## bare TiN(100), reaction InMe3 → C3H8In* + H* (by C-H scission, on the surface's metal atoms; InMe3 = trimethylindium) at a full inhibitor layer of butanethiol (bound by BuSH → C4H9S* + ½ H2; 5.6 per nm²), less one molecule per cell,, 1.78 nm² cell
r2SCAN+rVV10 results
remark: not checked against measurements; from a constrained structure, not a true saddle; its electronic state is in doubt; the reference layer relaxed to a lower form
activation energy from the adsorbed state: 2.51 eV

## Co(0001) (clean surface), reaction C5H7O2* + H2 → Hacac + H* at a full inhibitor layer of acetylacetone (enol) (bound by Hacac → C5H7O2* + ½ H2; 2.7 per nm²), in-plane cell area 1.47 nm²
RPBE//r2SCAN+rVV10 results
remark: r2SCAN+rVV10 missed its lab check on layers' densities and losses
activation energy from the adsorbed state: 1.29 eV
TS energy relative to separated reactants: 1.36 eV
reaction energy from the separated reactants to the separated products: -1.79 eV

## wurtzite CoO(0001) with 5.7 bridging OH per nm² (a model of cobalt's native oxide), carrying the product of MoO2Cl2 → MoO2Cl* + Cl*, reaction MoO2Cl* + H2 → MoHO2* + HCl, in-plane cell area 1.40 nm²
optB88-vdW//r2SCAN+rVV10 results
remark: not checked against measurements; this method nearly closes the oxide's gap
activation energy from the adsorbed state: 1.33 eV
TS energy relative to separated reactants: 1.25 eV
reaction energy before product desorption, relative to the separated reactants: 1.11 eV
reaction energy from the separated reactants to the separated products: 1.33 eV
energy required to desorb the gaseous product: 0.22 eV

## methylated amorphous SiO2 (a model of SiOCH), with 2.8 Si-CH3 and 1.4 OH per nm², carrying the product of O-H* + Mo(cht)(CO)3 → O-Mo(CO)3(cht·H)*, reaction Mo(CO)3(cht·H)* + H2 → MoH(CO)3* + cht·H2, 1.45 nm² cell
optB88-vdW//r2SCAN+rVV10 results
remark: not checked against measurements; a higher saddle may lie on the way; one patch of a glass that a learned potential made; the precursor's own reaction is doubtful; the slab may have a lower form
activation energy from the adsorbed state: 1.06 eV
TS energy relative to separated reactants: 0.95 eV

## Mo(110) (clean surface), reaction 2 SiC4H11O3* → Si2C4H13O6* + C4H9* at a full inhibitor layer of butyltrihydroxysilane (bound by Si(nBu)(OH)3 → SiC4H11O3* + ½ H2; 5.2 per nm²), in-plane cell area 1.54 nm²
rev-vdW-DF2//r2SCAN+rVV10 results
remark: r2SCAN+rVV10 missed its lab check on layers' densities and losses; from a constrained structure, not a true saddle
energy barrier: 2.34 eV

## amorphous MoO3 with 4.1 OH per nm² (a model of molybdenum's native oxide), reaction MoCl5 → MoCl4* + Cl* at a full inhibitor layer of acetic acid (bound by AcOH + OH* → C2H3O2* + H2O; 4.1 per nm²), less one molecule per cell,, 1.46 nm² cell
optB88-vdW//r2SCAN+rVV10 results
remark: not checked against measurements; from a constrained structure, not a true saddle; may be too low, as electrons probably enter the slab's coarsely sampled conduction band; one patch of a glass that a learned potential made; the reference layer relaxed to a lower form
activation energy from the adsorbed state: 0.32 eV

## hydroxylated hexagonal La2O3(0001), with 10.0 OH per nm², reaction C4H9S* + H* → BuSH at a full inhibitor layer of butanethiol (bound by BuSH + OH* → C4H9S* + H2O; 5.8 per nm²), 1.20 nm² cell
rev-vdW-DF2//r2SCAN+rVV10 results
remark: r2SCAN+rVV10 missed its lab check on layers' densities and losses; the slab has a lower form; the surface has many forms, and lower ones may exist
energy barrier: 0.69 eV
reaction energy ΔE, products in the adsorbed state: 0.59 eV
ΔE_rxn to the separated products: 1.28 eV
energy required to desorb the gaseous product: 0.69 eV

## bare CoSi2(111), ending in a Si-Co-Si trilayer, reaction [C4H9S]* + MoCl5 → Cl* + [C4H9S]MoCl4 at a full inhibitor layer of butanethiol (bound by BuSH → C4H9S* + H*; 3.6 per nm²), 1.10 nm² cell
r2SCAN+rVV10 results
remark: not checked against measurements; the adsorbed precursor is ionized, so this holds only at about one per cell
activation energy from the adsorbed state: 1.76 eV

## bare Cu(111), reaction Ru(dmpd)2 → C14H21Ru* + H* (by C-H scission; Ru(dmpd)2 = bis(2,4-dimethylpentadienyl)ruthenium), 1.48 nm² cell
rev-vdW-DF2//r2SCAN+rVV10 results
remark: r2SCAN+rVV10 missed its lab check on barriers
activation energy from the adsorbed state: 1.27 eV
TS energy relative to separated reactants: 0.43 eV

## AlN(0001), with NH2 on three in four of the top Al atoms and NH3 on the rest, carrying the product of Mo(PhEt)2 → Mo(PhEt)* + PhEt, reaction Mo(PhEt)* + H2 → MoH(PhEt·H)*, in-plane cell area 1.00 nm²
optB88-vdW//r2SCAN+rVV10 results
remark: not checked against measurements; a higher saddle may lie on the way; a lower path may exist; its electronic state is in doubt; the adsorbed and transition states count from slightly different forms of the surface; the polar slab has an unscreened field; the precursor's own reaction is doubtful; the reference surface relaxed to a lower form
activation energy from the adsorbed state: 0.79 eV

## amorphous HfO2 film surface with an areal OH density of 6.7/nm², reaction C6H15OSi* + H2O → C6H16OSi + OH* at a full inhibitor layer of butyl(dimethylamino)dimethylsilane (bound by SiMe2(nBu)(NMe2) + H* → SiC6H15* + C2H7N; 2.5 per nm²), in-plane cell area 1.19 nm²
optB88-vdW//r2SCAN+rVV10 results
remark: r2SCAN+rVV10 missed its lab check on layers' densities and losses; crowded by its periodic images; one patch of a glass that a learned potential made
activation energy from the adsorbed state: 0.65 eV
TS energy relative to separated reactants: -0.33 eV

## bare c-TaN(100) (distorted), reaction pyridine → C5H4N* + H* (by C-H scission, with the H going to the surface's N), in-plane cell area 1.54 nm²
optB88-vdW//r2SCAN+rVV10 results
remark: r2SCAN+rVV10 missed its lab check on barriers; a structure isn't fully relaxed; its electronic state is in doubt; the ideal slab's distortion is peculiar to this cell
activation energy from the adsorbed state: 1.77 eV
TS energy relative to separated reactants: -0.49 eV

## Si(100)-(2×1), with one OH and one H on each dimer, and every OH on the same side of the row, reaction Si-H* + RuCp2 → Si-Ru(C5H5)* + CpH (with further changes of bonds; RuCp2 = bis(cyclopentadienyl)ruthenium), 1.18 nm² cell
rev-vdW-DF2//r2SCAN+rVV10 results
remark: r2SCAN+rVV10 missed its lab check on barriers
activation energy from the adsorbed state: 2.29 eV
TS energy relative to separated reactants: 1.50 eV

## amorphous WO3 with an OH density of 4.1 nm⁻², as a model of native W oxide, reaction C4H10O3P* + H2 → BuPO3H2 + H* at a full inhibitor layer of butylphosphonic acid (bound by BuPO3H2 + OH* → PC4H10O3* + H2O; 1.4 per nm²), in-plane cell area 1.46 nm²
optB88-vdW//r2SCAN+rVV10 results
remark: r2SCAN+rVV10 missed its lab check on layers' densities and losses; a lower path may exist; one patch of a glass that a learned potential made
activation energy from the adsorbed state: 2.27 eV
TS energy relative to separated reactants: 2.14 eV

## O-precovered Ru(0001) (θ = 0.25 ML, hcp hollows, 2×2 structure), reaction Hf(OtBu)4 → Hf(OtBu)3* + OtBu* (Hf(OtBu)4 = tetrakis(tert-butoxo)hafnium), in-plane cell area 1.76 nm²
rev-vdW-DF2//r2SCAN+rVV10 results
remark: r2SCAN+rVV10 missed its lab check on barriers; includes a rearrangement of the surface; the saddle covers only part of the step; the saddle may be that of another motion
activation energy from the adsorbed state: 0.33 eV

## amorphous InGaZnO4 film surface with an areal OH density of 6.9/nm², reaction O-H* + HfCp(NMe2)3 → O-Hf(C5H5)(NMe2)2* + HNMe2 (HfCp(NMe2)3 = (cyclopentadienyl)tris(dimethylamido)hafnium), in-plane cell area 1.16 nm²
r2SCAN+rVV10 results
remark: this method missed its lab check on barriers; a lower path may exist; one patch of a glass that a learned potential made; the slab has a lower form
activation energy from the adsorbed state: 1.14 eV
TS energy relative to separated reactants: -1.39 eV

## a-Si3N4 with an areal density of 4.3 per nm² for NH2 and 4.3 per nm² for NH, reaction C2H2N3* + H2O → triazole + OH* at a full inhibitor layer of 1,2,4-triazole (bound by triazole + NH2* → C2H2N3* + NH3; 3.4 per nm²), in-plane cell area 1.16 nm²
r2SCAN+rVV10 results
remark: this method missed its lab check on layers' densities and losses; a higher saddle may lie on the way; a lower path may exist; its edge-sharing tetrahedra may be unusually reactive; one patch of a glass that a learned potential made; the slab has a lower form
activation energy from the adsorbed state: 2.32 eV
TS energy relative to separated reactants: 1.52 eV

## W(110) (clean surface), reaction PC8H19O3* → C8H18 + PHO3* at a full inhibitor layer of octylphosphonic acid (bound by OctPO3H2 → PC8H18O3* + ½ H2; 5.4 per nm²), in-plane cell area 1.48 nm²
r2SCAN+rVV10 results
remark: this method missed its lab check on layers' densities and losses
energy barrier: 1.91 eV

## amorphous Ta2O5 film surface with an areal OH density of 4.7/nm², reaction Mo(MeCp)(CO)2(NO) → Mo(CO)2(NO)* + MeCp* (Mo(MeCp)(CO)2(NO) = dicarbonyl(methylcyclopentadienyl)(nitrosyl)molybdenum), in-plane cell area 1.27 nm²
r2SCAN+rVV10 results
remark: this method missed its lab check on barriers; one patch of a glass that a learned potential made; the saddle may be that of another motion; the slab has a lower form
activation energy from the adsorbed state: 1.86 eV
TS energy relative to separated reactants: 0.56 eV

## bare C54 TiSi2(001) surface, reaction [C2H5O]* + MoCl5 → Cl* + [C2H5O]MoCl4 at a full inhibitor layer of ethanol (bound by EtOH → C2H5O* + H*; 5.1 per nm²), in-plane cell area 1.57 nm²
optB88-vdW//r2SCAN+rVV10 results
remark: not checked against measurements; an unconfirmed saddle; the adsorbed precursor is ionized, so this holds only at about one per cell; the slab has a lower form
activation energy from the adsorbed state: 0.82 eV

## Si0.5Ge0.5(100)-(2×1), with one H on each dimer atom, reaction PH2(tBu) → PH2* + tBu* (opening one of the surface's Si-Ge bonds; PH2(tBu) = (tert-butyl)phosphine), 1.22 nm² cell
HSE06-D3(BJ)//r2SCAN+rVV10 results
remark: r2SCAN+rVV10 missed its lab check on barriers; a lower path may exist; one random arrangement of the alloy
activation energy from the adsorbed state: 2.12 eV
TS energy relative to separated reactants: 1.63 eV

## Pt(111) (clean surface), reaction C4H9S* + H2 → BuSH + H* at a full inhibitor layer of butanethiol (bound by BuSH → C4H9S* + ½ H2; 5.4 per nm²), in-plane cell area 1.67 nm²
rev-vdW-DF2//r2SCAN+rVV10 results
remark: r2SCAN+rVV10 missed its lab check on layers' densities and losses; a lower path may exist; the reference surface relaxed to a lower form
activation energy from the adsorbed state: 0.81 eV
TS energy relative to separated reactants: 0.77 eV
greatest barrier out of a local minimum on the reaction path: 0.68 eV

## hydroxylated m-ZrO2(-111) slab carrying 4.5 bridging OH per nm², reaction O-H* + Ru(C6H6)(chd) → O-Ru(chd)(C6H6·H)* (Ru(C6H6)(chd) = (benzene)(1,3-cyclohexadiene)ruthenium), in-plane cell area 1.33 nm²
ωB97M-V//r2SCAN+rVV10 results
remark: r2SCAN+rVV10 missed its lab check on barriers; a higher saddle may lie on the way; a lower path may exist
activation energy from the adsorbed state: 2.77 eV
TS energy relative to separated reactants: 1.66 eV

## Rh(111) (clean surface), reaction Ru(EtCp)2 → Ru(EtCp)* + EtCp* (Ru(EtCp)2 = bis(ethylcyclopentadienyl)ruthenium) at a full inhibitor layer of (dimethylamino)trimethylsilane (bound by SiMe3(NMe2) → SiC5H14N* + ½ H2; 2.0 per nm²), less one molecule per cell,, in-plane cell area 0.99 nm²
r2SCAN+rVV10 results
remark: not checked against measurements; crowded by its periodic images; from a constrained structure, not a true saddle; r2SCAN+rVV10's magnetism here may be an artefact
activation energy from the adsorbed state: 1.32 eV